Computed values

Formula	Symmetry	Method	Result	experiment
cubic lithium hydride	F-43m, no. 216	DFT-PBE	computed direct band gap 5.27 eV	-
orthorhombic LiTiVO₄	Imma, no. 74	hybrid DFT (HSE06)	computed direct band gap 2.24 eV	-
orthorhombic KBi₂CuS₄	Cmc2₁, no. 36	hybrid DFT (HSE06)	computed direct band gap 1.42 eV	-
rhombohedral iron(III) fluoride	R-3c, no. 167	hybrid DFT (HSE06)	computed direct band gap 5.55 eV; mass density 3.35 g cm⁻³	density 3.52 g/cm³ (293 K)